Calculated properties

Task: estimate the r²SCAN with HSE06 band edges result for an interstitial As atom in orthorhombic PbZrO3 (remark: a lower state may be missing; an unsure finite-size correction).
Answer: zero phonon line (electron capture at charge +5) 2.00 eV, relaxation energy (electron capture at charge +5) 0.84 eV, mean phonon energy (electron capture at charge +5) 59 meV, lower bound on the Huang Rhys factor (electron capture at charge +5) 14.2, classical barrier to nonradiative capture (electron capture at charge +5) 0.40 eV and emission width at 300 K (electron capture at charge +5) 0.58 eV

Task: estimate the r²SCAN with half a core hole result for an O atom (neighbours Ga at 1.83 Å (which has 4 O), Ga at 1.92 Å (5 O), In at 2.12 Å (6 O); 3.65 Å from the defect) at an O vacancy (charge 0; the missing O was bonded to 1 In and 2 Ga; nearest metals In at 1.2 Å, Ga at 1.6 Å, Ga at 3.2 Å, Ga at 3.3 Å and Ga at 3.4 Å) in amorphous In-Ga-Zn oxide (In:Ga:Zn = 1:4:1) (1 eV broadening, energy scale calibrated to ZnO's measured peak) (remark: not checked against measurements; a learned potential made the glass; includes a lasting rearrangement of the glass).
Answer: peak cross-section of the O K-edge absorption (1st of 3 peaks) 0.96 Mb, peak cross-section of the O K-edge absorption (2nd of 3 peaks) 0.93 Mb and peak cross-section of the O K-edge absorption (3rd of 3 peaks) 0.95 Mb

Q: What does HSE06 on r²SCAN geometries give for an O atom (bonded to 4 In; 3.67 Å from the defect) at an O vacancy holding two H (charge +2; as one H on metal and a hydroxyl; the missing O was bonded to 2 In and 2 Ga; nearest metals Ga at 1.8 Å, In at 2.4 Å, Ga at 2.4 Å, In at 2.4 Å and Ga at 3.4 Å) in amorphous In-Ga oxide (In:Ga = 3:1) (remark: such values missed their lab check; a learned potential made the glass; the sign means little, as η is near 1)?
A: The quadrupole coupling C_Q of ¹⁷O is 1.99 MHz.

Task: estimate the HSE06 on r²SCAN geometries result for Ti dopant on the Ga sublattice at the As-core Lomer dislocation (pure edge) in GaAs (No. 216) (Burgers vector 1/2⟨110⟩, line along ⟨110⟩, glide plane (001), core structure: 5/7 ring, one defect per 16.0 Å of line) (remark: not checked against measurements; the crystal between the cell's cores is strongly sheared).
Answer: most stable charge state (at the core, Fermi level 47% of the way up the gap) -1 e, most stable charge state (in the bulk, Fermi level 47% of the way up the gap) 0.00 e, transition level above the bulk valence band (+1/0, in the bulk) 0.29 eV and transition level above the bulk valence band (0/-1, in the bulk) 1.17 eV